Q: What does DFT (PBEsol) give for wurtzite-structure ZnO with 66.7% of its cation sites occupied by Mg ((0001) layer biaxially strained by +2%, one quasi-random Mg32Zn16O48 structure, one polar domain) (remark: not checked against measurements)?
A: The C11 is 187 GPa, the C12 is 102 GPa, the C13 is 100 GPa, the C33 is 96 GPa and the C44 is 56 GPa.

Q: What does transition-state theory on r2SCAN+rVV10 give for the reaction MoO2Br2 → MoO2Br2* (in which the surface's Si-N bond parts) on amorphous Si3N4 with 4.3 NH2 and 4.3 NH per nm² (1.16 nm² cell, gas at 10 Pa) (remark: this method missed its lab check on sticking probabilities; its edge-sharing tetrahedra may be unusually reactive; one patch of a glass that a learned potential made; the product can fall back, so it assumes a further step that takes 1 s; the slab has a lower form; with estimated vibrations)?
A: The log₁₀ of the net reaction rate per surface site (s⁻¹) at 150 °C, side reactions ignored is -0.3, the log₁₀ of the net reaction rate per surface site (s⁻¹) at 250 °C, side reactions ignored is 1.0, the log₁₀ of the net reaction rate per surface site (s⁻¹) at 350 °C, side reactions ignored is -1.1 and the log₁₀ of the net reaction rate per surface site (s⁻¹) at 450 °C, side reactions ignored is -2.8.

Task: estimate the PBE0-D3(BJ) result for the gas-phase reaction [WOCl4]2 → 2 WOCl4 (remark: not checked against measurements).
Answer: enthalpy change of dissociation at 298 K 39.1 kJ/mol and ΔrS(298 K, 1 bar) 179 J/(mol K)

Q: What does r2SCAN-D4//rev-vdW-DF2 give for solid Ni(tmeda)(C8H4F3O2S)2 (C8H4F3O2S has SMILES O=C(C=C([O-])C(F)(F)F)c1cccs1) (P21/c molecular crystal with 4 formula units in the primitive unit cell) (remark: the same calculation in rev-vdW-DF2 missed its lab check on differences between like compounds)?
A: The energy of sublimation in the static-lattice approximation is 150.9 kJ/mol, the ΔH_sub(298 K) estimated as ΔE_static − 2RT is 145.9 kJ/mol and the D4 dispersion contribution to the static sublimation energy is 93.6 kJ/mol.

Q: What does rev-vdW-DF2 give for the Al(CH3) adlayer on the Al-terminated Al3Ta(110) surface (simulation cell of 1.4 nm² in the surface plane)?
A: The work function Φ at 12.2 nm⁻² is 3.93 eV.

Task: estimate the CCSD(T)//ωB97X-D3(BJ) result for the gas-phase ion-pair formation e⁻ + SbO2Cl → SbO2⁺ + Cl⁻ + e⁻ (remark: not checked against measurements; a ground state's spin is unsure).
Answer: thermochemical onset at 0 K 9.38 eV

Q: What does r2SCAN ΔSCF on r2SCAN+rVV10 geometries give for a surface Si atom (bonded to Si and 2 Ti, and to F and Mo of the adsorbate; 0.6 Å above the adsorbate-free surface's top heavy atom) beside intact adsorbed MoF6 on bare C54-TiSi2(001) (coverage 0.64 per nm²) (remark: its lab check passed, but had no case like this; the thin slab distorts; the surface is metastable, as it has a lower form; partly dissociated, with a bond stretched by over 18%; at best metastable, as a reacted form is lower; a bond of the surface opens)?
A: The E_B(Si 2p3/2) (E_F = 0, calibrated to one experimental line) is 99.87 eV, the silicon 2p3/2 core-electron binding energy shift (ΔCEBE) from the same level in the substrate is 0.90 eV, the initial-state term of ΔE_B(Si 2p3/2) relative to the substrate line is 0.76 eV and the final-state term of ΔE_B(Si 2p3/2) relative to the substrate peak is 0.14 eV.

Task: estimate the HSE06 on r2SCAN+rVV10 geometries result for tetragonal (P42/nmc) HfO2 with Sr on 6.25% of the cation sites and compensating vacancies on 3.12% of the O sites (clamped to the polar phase's (111) plane at +2% biaxial strain, in its own lowest orientation, one quasi-random Hf30Sr2O62 cell) (remark: not checked against measurements; the tetragonal cell is distorted, and is tetragonal only on average).
Answer: calculated band gap (counting any defect levels) 5.85 eV

Task: estimate the scalar-relativistic r2SCAN result for an isolated system of one neutral aluminum atom and one neutral thallium atom (lowest potential curve found, separated-atom asymptote set to zero) (remark: not checked against measurements).
Answer: V(r = 0.6 Å) 870.0 eV, V(r = 0.7 Å) 522.8 eV, V(r = 0.8 Å) 329.5 eV and V(r = 0.9 Å) 209.7 eV

Q: What does PBE0-D3(BJ)/SMD//B3LYP-D4 with 12 explicit outer waters give for the formation of neutral [Ir(OH)3(H2O)3] and H⁺ from the [Ir(OH)2(H2O)4]⁺ cation in water (remark: the same calculation in ωB97M-V/SMD missed its lab check; the method's mean absolute error on like measurements is 2.2 log units)?
A: The dissociation constant (pKa, 25 °C) is 4.5.

Task: estimate the DFT (r2SCAN) result for an In atom (with a share of the trapped electrons; neighbours O at 2.19, 2.20, 2.27, 2.40 and 2.57 Å; nearest metal In at 2.99 Å; 1.76 Å from the defect) at an O vacancy (charge 0; the missing O was bonded to 4 In; nearest metals In at 1.8 Å, In at 2.0 Å, In at 2.8 Å, In at 2.8 Å and In at 3.7 Å) in amorphous indium zinc oxide with an atomic In:Zn ratio of 5:1 (remark: not checked against measurements; a learned potential made the glass; the structure isn't a minimum in HSE06; it may ionize in a larger cell; includes a lasting rearrangement of the glass; with the core hole its sign may differ).
Answer: In 1s BE shift (initial state only) vs. mean In BE of the defect-free film 0.51 eV and In 1s BE shift (initial state only, same atom, defective minus pristine) 0.15 eV

Task: estimate the transition-state theory on ωB97M-V//r2SCAN+rVV10 result for the reaction C3H9OSi* + H2 → C3H10OSi + H* at a full inhibitor layer of (dimethylamino)trimethylsilane (bound by SiMe3(NMe2) + H* → SiC3H9* + C2H7N; 2.5 per nm²) on amorphous HfO2 with 6.7 OH per 100 Å² of surface (surface cell area 1.19 nm², p = 10 Pa) (remark: r2SCAN+rVV10 missed its lab check on layers' densities and losses; one patch of a glass that a learned potential made).
Answer: log₁₀ of the net reaction rate per surface site (s⁻¹) at 150 °C, side reactions ignored -17.9, log₁₀ of the net reaction rate per surface site (s⁻¹) at 250 °C, side reactions ignored -14.1, log₁₀ of the net reaction rate per surface site (s⁻¹) at 350 °C, side reactions ignored -11.6 and log₁₀ of the net reaction rate per surface site (s⁻¹) at 450 °C, side reactions ignored -9.7

Q: What does LC-ωPBE-D3(BJ)/SMD//B3LYP-D4 with no outer waters give for the aqueous conversion of [In(C3H6NO2)(H2O)4]²⁺ (octahedral, singlet, ligand bound by 1 amine N and 1 carboxyl O) to [In(C3H7NO2)(OH)(H2O)5]²⁺ (pentagonal bipyramidal, singlet, ligand bound by 1 carboxyl O, protonated at amine N) (balanced by liquid water; ligand, in any protonation state: L-alaninate) (remark: not checked against measurements)?
A: The standard Gibbs free energy change at 25 °C is 39.7 kJ/mol.

Q: What does transition-state theory on optB88-vdW//r2SCAN+rVV10 give for the reaction Ru(chd)(CO)3 → C9H7O3Ru* + H* (by C-H scission, on the surface's metal atoms; Ru(chd)(CO)3 = tricarbonyl(1,3-cyclohexadiene)ruthenium) at a full inhibitor layer of acetylacetone (enol) (bound by Hacac → C5H7O2* + ½ H2; 3.4 per nm²), less one molecule per cell, on TiN (100), bare (surface cell area 1.78 nm², p = 10 Pa) (remark: not checked against measurements; from a constrained structure, not a true saddle; its electronic state is in doubt; with estimated vibrations)?
A: The Arrhenius activation energy for reaction from the adsorbed state (250 °C) is 2.00 eV and the log10[k(250 °C)/s⁻¹] for the adsorbed precursor state reacting is -7.0.

Task: estimate the DFT (r2SCAN) result for a freestanding 1.04-nm-diameter nanowire oriented along the [110] direction of molybdenum (space group Im-3m) (longitudinal transport at 300 K, 24 atoms per period, from projections onto atom-centered spheres) (remark: magnetic here, unlike the bulk, perhaps spuriously).
Answer: proportion of the total ballistic conductance G_bal on atoms with reduced coordination 81.0 %

Q: What does DFT (r2SCAN) give for B on Se's site in zinc-blende ZnSe (space group F-43m) (remark: the spin is unsure)?
A: The unpaired electron count at charge +1 is 0.0, the unpaired electron count at charge 0 is 1, the unpaired electron count at charge -2 is 1, the local magnetic moment on the B atom in charge state 0, within its PAW sphere is 0.25 Bohr magnetons and the local magnetic moment on the B atom in charge state -2, within its PAW sphere is 0.24 Bohr magnetons.

Q: What does DFT (PBEsol) give for wurtzite AlN with Gd on 8.33% of the cation sites (stress-free, one quasi-random Al44Gd4N48 cell)?
A: The longitudinal bulk acoustic wave velocity along the c axis, open circuit is 9.28 km/s.

Task: estimate the r2SCAN+rVV10 result for a freestanding Hf0.5Zr0.5O2 membrane with (100) faces and 6 cation layers, derived from the centrosymmetric Pbcn polymorph (orientation given for a 4.9 Å × 5.7 Å × 5.2 Å cell, alternating hafnium and zirconium planes, biaxial strain ε = -3%, bare surfaces) (remark: not checked against measurements; the film left that phase as it relaxed, and what it became depends on the search).
Answer: effective coordination number (ECN) in cation layer 1 from the surface, top and bottom averaged 5.0, effective coordination number (ECN) in cation layer 2 from the surface, top and bottom averaged 6.5 and effective coordination number (ECN) in cation layer 3 from the surface, top and bottom averaged 6.6

Task: estimate the ωB97M-V//ωB97X-D3(BJ) result for gaseous GeCl2Br⁺ (cation of: bromodichlorogermyl radical).
Answer: 2S+1 (ground state) 1

Task: estimate the harmonic transition-state theory on r2SCAN+rVV10//rev-vdW-DF2 result for the reaction cod* → cyclo[CCH2CH2CHCHCH2CH2CH]* + H* on Al-terminated θ-CuAl2(001) (cod: 1,5-cyclooctadiene) (remark: the same calculation in rev-vdW-DF2 missed its lab check on barriers).
Answer: log10(k_1/s⁻¹), forward step, T = 200 °C -0.5, log10(k_1/s⁻¹), forward step, T = 300 °C 1.7, log10(k_1/s⁻¹), forward step, T = 400 °C 3.2, log10(k_rev/s⁻¹) at 300 °C, per site at unit coverages 3.5 and log10 of the reactive uptake coefficient per gas-surface collision at T = 300 °C -3.4

Task: estimate the r2SCAN+rVV10 result for the reaction O-H* + MoF6 → O-MoF5* + HF at a full inhibitor layer of acetic acid (bound by AcOH + OH* → C2H3O2* + H2O; 3.4 per nm²) on amorphous SiO2 with 4.1 OH per 100 Å² of surface (lateral cell area: 1.45 nm²) (remark: one patch of a glass that a learned potential made; the slab has a lower form).
Answer: transition-state Bader charge of the reacting O atom -1.39 e, transition-state Bader charge of the reacting H atom 0.71 e, transition-state Bader charge of the reacting Mo atom 3.16 e and transition-state Bader charge of the reacting F atom -0.69 e

Task: estimate the B2GP-PLYP-D3(BJ)//ωB97X-D3(BJ) result for dissociative electron attachment to gas-phase CF3CH2CH3 yielding H⁻ and CF3CH2CH2 (parent molecule: 1,1,1-trifluoropropane) (remark: not checked against measurements).
Answer: thermochemical onset at 0 K 3.76 eV

Q: What does PBEsol ΔSCF on r2SCAN geometries give for a Sn dopant on a Ga site (SnGa) in wurtzite gallium nitride (space group P63mc) (charge +1, atom: N with 3 Ga at 1.97 Å and 1 Sn at 2.05 Å, 2.1 Å from the defect) (remark: such values missed their lab check)?
A: The ΔE_B(N 1s) relative to the perfect crystal is 0.71 eV.

Q: What does PBEsol + Boltzmann transport with a constant mean free path give for Mo2Ni6P3 (space group Pmmn) (r2SCAN structure, axes a < c < b) (remark: not checked against measurements)?
A: The orbital contribution to the transverse MR ratio (3-axis avg., B·λ = 100 T·nm) is 2.7 %, the orbital contribution to the transverse MR ratio (3-axis avg., B·λ = 1000 T·nm) is 55 %, the orbital contribution to the longitudinal magnetoresistance at Bλ = 100 T nm, averaged over x, y and z is 1.1 % and the orbital contribution to the longitudinal magnetoresistance at Bλ = 1000 T nm, averaged over x, y and z is 21 %.

Task: estimate the HSE06-D3(BJ)//r2SCAN+rVV10 with a CCSD(T) cluster correction result for the etch step (*Si)Si(OH)3 → *Si(OH) + Si(OH)2(g) (Si(OH)2 leaving) on Si(111) with a monolayer of H (one on each outermost Si atom) (periodic slab with a lateral area of 1.15 nm²) (remark: r2SCAN+rVV10 missed its lab check on barriers; a lower path may exist; the products lie above the transition state; the saddle covers only part of the step).
Answer: reaction barrier height 2.03 eV and overall activation energy (maximum energy rise from any state to any later state, desorption included) 2.21 eV

Q: What does r2SCAN + Boltzmann transport with a constant mean free path give for Cu4Bi5S10 (space group C2/m) (r2SCAN-relaxed structure, b < c < a) (remark: this method missed its lab check; a component's sign depends on the scattering that is assumed; so anisotropic that a polycrystal's value can lie far from the mean)?
A: The orientationally averaged weak-field ordinary Hall coefficient at 295 K is 15.3 ×10⁻¹⁰ m³/C.

Q: What does ωB97M-V/SMD//B3LYP-D4 with no outer waters give for the aqueous conversion of [Sr(C2H6O7P2)(H2O)5] (square antiprismatic, singlet, ligand bound by 1 alcohol OH and 2 phosphoryl O, protonated at coordinated alcohol O and phosphoryl O ×2) to [Sr(C2H6O7P2)(H2O)6] (dodecahedral, singlet, ligand bound by 1 alcohol OH and 1 phosphoryl O, protonated at coordinated alcohol O and phosphoryl O ×2) (balanced by liquid water; ligand, in any protonation state: 1-hydroxyethane-1,1-diphosphonate) (remark: not checked against measurements)?
A: The standard Gibbs free energy change at 25 °C is 21.3 kJ/mol.

Task: estimate the scalar-relativistic ωB97M-V result for an isolated system of one neutral tungsten atom and one neutral lead atom (lowest potential curve found, separated-atom asymptote set to zero) (remark: not checked against measurements; lacks spin-orbit coupling, which matters here).
Answer: V(r = 2 Å) 3.733 eV, V(r = 2.2 Å) 0.274 eV, V(r = 2.4 Å) -1.310 eV and V(r = 2.6 Å) -1.827 eV

Task: estimate the DFT (PBEsol) result for wurtzite-structure Al0.67Sc0.33N with 16.7% of its cation sites occupied by Y (unstressed, one Al24Sc16Y8N48 SQS, uniform polarity inversion across the flat-layer hexagonal state).
Answer: spontaneous polarisation along c, taken as half the switched charge 85.8 μC/cm2

Q: What does ωB97M(2)//PBE0-D3(BJ) give for the gas-phase reaction P(NEt2)3 + H2O → P(NEt2)2(OH) + HNEt2 (remark: not checked against measurements)?
A: The ΔH_rxn at 298 K is -23.4 kJ/mol.

Task: estimate the ωB97X-D3(BJ) result for a reaction intermediate of AlF3 + TiCl4 → AlClF2 + TiCl3F (ligand exchange, gas phase) (spin singlet, original and newly formed bonds coexisting).
Answer: Ti–F distance (bond formed in the reaction) 2.06 Å and Ti-F MBO (bond formed on reaction) 0.35

Q: What does r2SCAN with HSE06 band edges give for a C dopant on an Y site (CY) in YAG (YAG) (remark: an unsure finite-size correction; the carriers may be the host's own; a charge may not be stable; the host's gap may be too narrow; this method missed its lab check)?
A: The charge-state transition level (3−/2−) referenced to the VBM is 5.92 eV and the charge-state transition level (3−/2−) under the CBM is 0.33 eV.